Simulation summary

reaction NiCp(NO)* → Ni(NO)* + (Cp)* on Si-terminated NiSi2(111) precovered with 7.8 Cl per nm², slab cell with a surface area of 1.15 nm² by r2SCAN+rVV10//rev-vdW-DF2 (remark: the same calculation in rev-vdW-DF2 missed its lab check on clean surfaces' barriers; the surface itself rearranges; the layer rearranges into a higher form than its reference, and a lower one may exist; the clean surface was searched harder than the layer; only an estimate, as no saddle converged; it binds differently on the clean surface) -> energy of the transition state less that on the clean surface, both relative to the gas 2.29 eV
monoclinic gallia, germanium incorporated on the gallium sublattice paired with an oxygen interstitial, charge 0, spin 1/2, on the Ga site with 4 O at a mean 1.84 Å, about C1 symmetry, nucleus: O with 1 Ge at 1.80 Å and 2 Ga at 1.92 to 1.94 Å, 2.47 Å from the atom with the most spin by HSE06 (remark: this charge is never the stable one) -> principal ¹⁷O hyperfine value (smallest in size) -4.56 MHz, principal ¹⁷O hyperfine value (middle in size) -4.65 MHz, principal ¹⁷O hyperfine value (largest in size) -20.2 MHz, core-polarization part of the isotropic ¹⁷O hyperfine coupling 3.81 MHz
the reaction Co(tmeda)Cl2* → Co(tmeda)Cl* + Cl* on Si-terminated CoSi2(111) precovered with 6.1 Co per nm², 1.49 nm² cell, tmeda: tetramethylethylenediamine by harmonic transition-state theory on optB88-vdW//rev-vdW-DF2 (remark: the same calculation in rev-vdW-DF2 missed its lab check on clean surfaces' barriers; the saddle has no imaginary mode on a rigid slab; may be too fast, as any rise to the separated fragments isn't counted) -> log10 of the reaction probability per collision from the gas (300 °C) 0.0
gaseous SiF3(dmp), name: (3-dimethylaminopropyl)trifluorosilane by G0W0@ωB97X-D3(BJ)//ωB97X-D3(BJ) (remark: not checked against measurements) -> binding energy of occupied level 29 (counted from the highest, with levels of like energy grouped) 36.7 eV
SiO2 (space group P41212), α-cristobalite structure, in tension along [110], other stresses relaxed by r2SCAN (remark: the structure may change to another form before the highest stress; past the first instability in r2SCAN) -> volume change (at 15% tensile strain) 20.6 %, volume change (at 15.3% tensile strain) 20.8 %, volume change (at 15.6% tensile strain) 20.8 %, volume change (at 16.2% tensile strain) 20.9 %, volume change (at 17.5% tensile strain) 21.0 %, volume change (at 20% tensile strain) 21.5 %
chlorinated (-111) facet of m-HfO2 carrying 9.2 Cl per square nanometre, reaction Hf(CNCH3)* + CNCH3(g) → Hf(CNCH3)2* at a top Hf atom (originally bonded to 4 O and 3 Cl), 1.31 nm² slab cell by r2SCAN+rVV10 (remark: not checked against measurements; a state may be metastable; includes the strain of a crowded layer; may include a rearrangement of the surface) -> reaction energy of the ligand's uptake -0.85 eV
zinc-blende GaAs (space group F-43m), Ga on As's site, net spin 3 μB at charge +1 and 2 μB at charge 0 by DD-r2SCAN (remark: the spin is unsure; such values missed their lab check) -> relaxation energy (charge +1, from the geometry of charge 0) 0.21 eV, Huang Rhys factor (charge +1, from the geometry of charge 0) 13, effective phonon energy (charge +1, along the +1/0 configuration coordinate) 16 meV, relaxation energy (charge 0, from the geometry of charge +1) 0.26 eV, Huang Rhys factor (charge 0, from the geometry of charge +1) 13, effective phonon energy (charge 0, along the +1/0 configuration coordinate) 20 meV
wurtzite ZnO (space group P63mc), S on O's site next to a vacancy of Zn, charge +1, spin 1/2, about C1 symmetry by DD-PBE0 on HSE06 geometries -> net spin on all the O atoms 0.45 electrons, net spin on all the S atoms 0.46 electrons, net spin on all the Zn atoms 0.09 electrons
surface reaction PH(ads) → H(ads) + P(ads) on Si-terminated Mo5Si3(110) by optB88-vdW//rev-vdW-DF2 (remark: the same calculation in rev-vdW-DF2 missed its lab check; the barrier may be too low, as DFT didn't follow the whole path) -> activation barrier from the adsorbed reactant 0.20 eV
hydrogenated amorphous silicon carbonitride (SiCN:H) with 21% H (modelled as Si46N32C26H28), reaction Si-C + H2 → Si-H + H-C of one molecule with one Si-C bond, at one 1.96 Å bond picked as typical, with the attacked Si bonded to 3 N and 1 C, and the leaving C to 4 Si at angles of 111°, 122° and 127° to the bond by r2SCAN on r2SCAN+rVV10 geometries (remark: barely checked against measurements; the glass is a bond-switching model; other bonds change too; this glass's gap and easiest reactions may be those of defects; probably about 0.2 eV too low, to judge by coupled cluster on molecules) -> transition-state energy (relative to the free gas and the empty glass) 2.59 eV, activation barrier (from the molecule's lowest state beside the bond) 2.39 eV
MgZn7Se8 (space group F-43m), C on Se's site, an ordered alloy, on the 16e site with 3 Zn + 1 Mg neighbours at a mean 2.47 Å, with the pure elements as reservoirs by HSE06 (remark: not checked against measurements) -> formation energy with Fermi level at valence band top (charge -2) 8.84 eV
anatase titania, titanium vacancy, M_tot = 1 μ_B at q = -1, M_tot = 0 μ_B at q = -2, metastable state at q = -1 by HSE06 + one-dimensional multiphonon theory (remark: one charge is never the lowest (negative U); the carrier changes its orbital on the way; such values missed their lab check badly, and real capture can be far faster) -> direct multiphonon capture cross-section at 300 K (electron capture at charge -1) 9.3e-15 cm², direct multiphonon capture cross-section at 150 K (electron capture at charge -1) 9.1e-15 cm², direct multiphonon capture cross-section at 450 K (electron capture at charge -1) 8.4e-15 cm², direct multiphonon capture coefficient at 300 K (electron capture at charge -1) 1.2e-07 cm³/s, activation energy of the capture cross-section near 300 K (electron capture at charge -1) 0.00 eV
BH3_ads on platinum (111) by detailed balance with unit sticking on rev-vdW-DF2 (remark: this method missed its lab check on binding energies) -> log10 of the desorption rate constant in s⁻¹ (200 °C) -9.1, log10 of the desorption rate constant in s⁻¹ (300 °C) -4.6, log10 of the desorption rate constant in s⁻¹ (400 °C) -1.5
SiH3N(CH3)2 on TaSi2(10-12) with Si termination and an Ta precoverage of 17.7 per nm², slab cell with a surface area of 1.53 nm² by rev-vdW-DF2 (remark: an adsorbed state may be short-lived; it may split as it lands; the layer has a lower arrangement that the search missed) -> net Bader charge on the adsorbate -0.98 e, work function change on adsorption -0.34 eV, highest harmonic wavenumber of the adsorbate 3032 cm-1
elemental silicon (Si), substitutional platinum paired with substitutional zinc, charge -1, spin 1/2, about Cs symmetry, nucleus: Pt with 3 Si at 2.32 to 2.34 Å and 1 Zn at 2.54 Å, part of the defect and with the most spin by PBEsol on HSE06 geometries (remark: transition-metal guests' couplings missed their lab check; sensitive to the k-mesh; rough, as it's sensitive to the k-mesh; the orbital term is left out, and may be large) -> axial ¹⁹⁵Pt hyperfine coupling b (A∥ = a + 2b) 91.8 MHz
amorphous multicomponent oxide with In, Ga and Zn cations in a mole ratio of 1:4:1, O atom (bonded to 1 In and 2 Ga; 2.99 Å from the defect) at an O vacancy (charge 0; the missing O was bonded to 1 Ga and 2 Zn; nearest metals Zn at 1.5 Å, Ga at 1.7 Å, Zn at 1.9 Å, Ga at 3.2 Å and In at 3.6 Å) by HSE06 on r2SCAN geometries (remark: such values missed their lab check; a learned potential made the glass; includes a lasting rearrangement of the glass; the sign means little, as η is near 1) -> quadrupole coupling C_Q of ¹⁷O -5.11 MHz
SiH3SiH2 on Mo3Si(110) with Si termination and an F precoverage of 14.8 per nm², slab cell with a surface area of 1.35 nm² by RPBE//rev-vdW-DF2 (remark: the same calculation in rev-vdW-DF2 missed its lab check on clean surfaces; the surface itself rearranges; the layer rearranges into a higher form than its reference, and a lower one may exist; an adsorbate has partly split; the layer has a lower arrangement that the search missed; may include a further rebuilding of the surface) -> change in adsorption energy from the clean surface (positive if weaker) 2.06 eV
Cl_O defect in a-In-Ga-Zn-O with a cation ratio of In:Ga:Zn = 10:1:1, relative to half a molecule each of Cl2 and O2, electron chemical potential at the CBM, O site with original nearest neighbours Ga at 1.86, 1.87 Å and Zn at 1.97 Å by HSE06 (remark: a learned potential made the glass; not checked against measurements; one site in one model) -> formation energy (charge +1) 0.65 eV
rutile GeO2 (space group P42/mnm), Cd on Ge's site, net spin 1 μB at charge -1 and 0 μB at charge -2 by HISS (remark: such values missed their lab check) -> vertical emission energy if radiative (electron capture at charge -1) 2.42 eV, vertical photoionization energy (electron release from charge -2) 4.10 eV, vertical emission energy if radiative (hole capture at charge -2) 0.94 eV, vertical photoionization energy (hole release from charge -1) 2.61 eV
polar Pca2_1 Hf0.5Zr0.5O2(001) slab between the (110) faces of two tungsten electrodes shorted together, 8 cation planes thick, ordered alloy, bcc W strained to fit the film, abrupt single-domain model, polarization counted from cubic fluorite, with Zr in place of all the outermost cations at its top interface by TASK on r2SCAN+rVV10 geometries (remark: not checked against measurements; such voltages were far off in lab checks, mostly with the wrong sign) -> built-in voltage (top electron barrier minus bottom, at zero displacement field) 0.04 V
atomic N on C2H5-precovered Ru(0001) (4.9 C2H5/nm²), slab cell with a surface area of 1.02 nm² by rev-vdW-DF2 (remark: this method missed its lab check on clean surfaces; the layer has a lower arrangement that the search missed; the search may have missed a lower arrangement of the layer) -> formation energy (against NH3(g) and H2(g)) -0.31 eV, change in adsorption energy from the clean surface (positive if weaker) 0.06 eV
freestanding corundum-type Al2O3 (α phase, R-3c) nanosheet with (10-10) faces and a thickness of 12 cation layers, each surface loses 2 O per 62 Å² cell and gains 2 F per O lost, hkl referred to a 4.8 × 4.8 × 13.0 Å cell by r2SCAN+rVV10 (remark: not checked against measurements) -> effective coordination number in cation layer 1 (counted from the surface, mean of both faces) 4.6, effective coordination number in cation layer 2 (counted from the surface, mean of both faces) 5.4, effective coordination number in cation layer 3 (counted from the surface, mean of both faces) 5.6, effective coordination number in cation layer 4 (counted from the surface, mean of both faces) 5.8, effective coordination number in cation layer 5 (counted from the surface, mean of both faces) 5.8, effective coordination number in cation layer 6 (counted from the surface, mean of both faces) 5.8
cuprite (dicopper oxide), zinc incorporated on the copper sublattice paired with a hydrogen interstitial defect, charge 0, C1 but nearly Cs symmetry, local vibrational mode: the 3rd highest of 3, in a phonon gap by PBEsol at r2SCAN's lattice (remark: its lab check passed, but had no case like this; the structure may be metastable in r2SCAN; may lie within the host's longitudinal optical band) -> harmonic wavenumber 383 cm-1
abstraction Ga(CH3)3(g) + O(g) → Ga(CH2)(CH3)2(g) + OH(g) by ωB97M-V//ωB97X-D3(BJ) (remark: this method missed its lab check on activation energies; the saddle lies below the separated products) -> activation enthalpy at 298 K (from separated reactants, triplet path) -53.6 kJ/mol